Simulation summary

r2SCAN run on In3Bi3Se8 (R-3m) finished: mean density of states in a window of roughly ±0.4 eV centred on E_F = 0.234 states/eV per atom
MS-PBEl run on ordered ScOCl0.5Br0.5, substitutional selenium impurity at the bromine site (SeBr) in a sheet, 1 in 4 (remark: doubtful) finished: ionisation energy = 6.86 eV
LDA run on matlockite-type bismuthyl chloride (remark: doubtful: it includes the strain energy of another functional's geometry) finished: formation energy = -1.53 eV/atom [observed: formation enthalpy = -366.9 kJ/mol (tetragonal, 298 K)]
HSE06 run on Au4Si(001) slab (C2221), 7.8 Å film (remark: doubtful: it includes the strain energy of another functional's geometry) finished: surface energy σ = 0.88 J m-2
r2SCAN run on Ru4Ir4Co, (100) film, about 8 Å thick (on the ordered crystal's own axes), with Cu for the outermost Ir finished: mean density of states in a window of roughly ±0.2 eV centred on E_F = 1.011 states/eV per atom, degree of spin polarisation around E_F = -8.84 %, largest atomic spin magnetic moment = 1.882 Bohr magnetons
vdW-DF-cx run on Ba2Au4In3Sb (P-4m2), neutral gold-site vacancy (VAu) (site 1 of 3), 30-atom cell finished: mean density of states in a window of roughly ±0.4 eV centred on E_F = 0.496 states/eV per atom
r2SCAN+rVV10 run on Cr2AlB2(100) slab (Cmmm), 5.8 Å film (remark: doubtful: it includes the strain energy of another functional's geometry) finished: surface energy σ = 3.38 J m-2
MS0 run on Ti5In11 (P4mm), substitutional mercury impurity at the indium site (HgIn) (site 1 of 7), 1 in 22 finished: mean density of states in a window of roughly ±0.4 eV centred on E_F = 0.506 states/eV per atom
SevenNet-0+D3(BJ) (machine-learned potential) run on In3As2Sb(110) slab (Cmc21), 8.6 Å film finished: surface energy σ = 0.53 J m-2
WC run on RbMgCrBr6, thin (11-20)-oriented layer, about 10 Å thick, with Cl for the outermost Br finished: electron affinity χ = 5.18 eV
vdW-DF3-opt2 run on Ti12Zn11CoN4 (R-3m) finished: mean density of states in a window of roughly ±0.4 eV centred on E_F = 0.743 states/eV per atom
HSE06 run on MgHg2S3 (Cmc21), (100) surface, 18.4 Å film finished: electron affinity χ = 4.46 eV
PBEsol run on Zr2ZnAl, (010) film, about 8 Å thick (on the ordered crystal's own axes), with Ga for the outermost Al finished: WF = 3.40 eV
r2SCAN+SOC run on LaAl2Si2 (P-3m1), neutral Al interstitial, 45-atom cell, from the pure elements finished: E_f = 0.92 eV
HSE06 run on HfTi3VN5 (Cm) (remark: doubtful: a missing or small moment may come from starting with too little spin, or none) finished: mean density of states in a window of roughly ±0.4 eV centred on E_F = 0.267 states/eV per atom
r2SCAN run on Rh2ZnGe (P4/mmm), (110) surface, 8.5 Å film finished: average nearest-neighbor distance = 2.522 Å, geometric slab thickness excluding atomic radii = 6.746 Å, shortest interatomic contact = 2.440 Å